{"compound": "one Sb atom on substrate-free monolayer 1H-MoTe2 with an isolated O_Te point defect in the top Te sublayer", "system": "where the adatom comes to rest after approaching the upper face", "method": "r²SCAN+rVV10", "remark": "this method missed its lab check", "z (mid-plane of the sheet = 0) [Å]": 4.04}
{"compound": "one Cu atom on substrate-free monolayer 1H-MoSe2 with an isolated O_Se point defect in the top Se sublayer", "system": "where the adatom comes to rest after approaching the upper face", "method": "r²SCAN+rVV10", "remark": "this method missed its lab check", "z (mid-plane of the sheet = 0) [Å]": 2.63}